Calculated properties

r²SCAN run on N4NiTi6 (Cmcm) finished: crystal density = 5.55 g/cm^3, energy above the convex hull of competing phases = 2 meV per atom, cohesive energy (E_coh) = 6.29 eV/atom, DOS at E_F = 0.47 per eV per atom
r²SCAN run on BaBiLaO6Sr (P-1) finished: depth of the hole polaron level = 1.70 eV, E_ST(h⁺) = 0.58 eV
r²SCAN+U+rVV10 run on CrVO4-type O4PV finished: ΔH_f = -2.6 eV/atom
r²SCAN+U run on Mn7Mo8O48Sr16Zr (P-1) finished: magnetization M = 0.1 μB per atom
RPBE run on AlFe7(001) (I4/mmm) finished: RPBE E_ads(N2, molecular) = -0.22 eV
GGA-PBEsol run on Hf5NiSn3 (P63/mcm) finished: incompressibility = 128 GPa
GGA-PBEsol run on Sr3AgSn3 (C2/m), (10-1) surface finished: electron work function = 3.0 eV
r²SCAN run on BTa(112) (I41/amd) finished: electron work function = 4.3 eV; vs lab value: BTa (Cmcm): work function 2.89 eV
r²SCAN+rVV10 run on AgIn32As7P24 (Cmm2), (111) surface finished: E_surf = 0.8 J/m^2
r²SCAN run on Au2Gd3In3(11-21) (P-62m) (remark: on the In side of (11−21), O next to Gd, H to Gd and In) finished: r2SCAN energy of H2O fragments coadsorbed on neighboring sites = -2.03 eV
r²SCAN run on K16Na16O48SnTe15 (P3) finished: crystal density = 3.71 g/cm^3, energy above the convex hull of competing phases = 67 meV per atom, cohesive energy (E_coh) = 3.71 eV/atom
r²SCAN+rVV10 run on SbSc4Te3 (R-3m) finished: average surface energy γ_avg of the Wulff particle = 0.62 J/m^2, flatness of the Wulff construction = 1.011, elongation ratio of the Wulff shape = 1, equilibrium crystal shape (ECS) sphericity Ψ = 0.82, E_f of a 5 nm nanoparticle = -1.126 eV/atom
r²SCAN+rVV10 run on Hg2MgSe3 (Imm2), neutral vacancy on the Se sublattice, in the selenium-rich limit finished: defect formation enthalpy ΔH_f = 1.9 eV
r²SCAN run on CsLuS3Zn (Cmcm) finished: r2SCAN high-frequency relative permittivity = 4.45
r²SCAN+U run on La3MoO6 (R-3) (remark: the magnetic order is undecided) finished: largest atom-resolved magnetic moment = 1.86 μ_B, net magnetization = 0.00 T, energy change from FM to the most stable non-FM ordering = -1 meV per magnetic atom
r²SCAN+rVV10 run on Ag18Bi5IrSe18 (P1) finished: atomic volume = 23 Å^3/atom